First-principles data

We ran DFT (r2SCAN) on In2Th3Y (Fmm2) and found that its density is 9.21 g/cm³, its energy above competing phases is 68 meV/atom, its cohesive energy is 4.74 eV/atom and its states at Fermi level is 1.23 per eV per atom.

We ran DFT (r2SCAN) on BiNi2Hf2KSb2 (P3m1) and found that its density is 8.23 g/cm³, its energy above competing phases is 24 meV/atom and its cohesive energy is 4.37 eV/atom.

We ran DFT (r2SCAN) on LiO2 (Cccm) and found that its density is 1.86 g/cm³, its energy above competing phases is 89 meV/atom and its cohesive energy is 3.34 eV/atom.

We ran DFT (r2SCAN) on Lu7SbSe7 (F-43m) and found that its density is 8.63 g/cm³, its energy above competing phases is 16 meV/atom, its cohesive energy is 5.20 eV/atom and its states at Fermi level is 0.35 per eV per atom.

When Sn2Zn2Sb3As (C2) is calculated with r²SCAN+rVV10, the density is 5.70 g/cm³, the energy above competing phases is 11 meV/atom and the cohesive energy is 2.83 eV/atom.

When Tm15H4O15F11 (P3m1) is calculated with DFT (r2SCAN), the density is 9.04 g/cm³ and the energy above competing phases is 13 meV/atom.

When Mo3O8F2 (P1) is calculated with DFT (r2SCAN), the density is 4.46 g/cm³, the energy above competing phases is 26 meV/atom and the cohesive energy is 5.36 eV/atom.

We ran DFT (r2SCAN) on Mg2SrSi2O7 (C2/c) and found that its density is 3.36 g/cm³ and its cohesive energy is 6.00 eV/atom.

When CuBiTe2 (P3m1) is calculated with DFT (r2SCAN), the density is 7.39 g/cm³, the energy above competing phases is 39 meV/atom and the cohesive energy is 2.84 eV/atom.

When Zr3C2Cl2 (R-3m) is calculated with DFT (r2SCAN), the density is 5.06 g/cm³, the energy above competing phases is -14 meV/atom, the cohesive energy is 6.51 eV/atom and the states at Fermi level is 0.22 per eV per atom.

When CoSbS (P2_13) is calculated with r²SCAN+rVV10, the density is 7.21 g/cm³, the energy above competing phases is 17 meV/atom and the cohesive energy is 4.01 eV/atom. Experimentally, CoSbS (P213) has a density of 7.08 g/cm³ (ullmannite type, 298 K, high-pressure modification, X-ray density).

When MoNbZrScC4 (P3m1) is calculated with DFT (r2SCAN), the density is 6.67 g/cm³, the cohesive energy is 7.15 eV/atom and the states at Fermi level is 0.235 per eV per atom.